Calculated properties

crystal; symmetry; theory; directionally averaged hole effective mass (harmonic mean) [m₀]
HgBe3S3Te; P3m1; r²SCAN; 0.362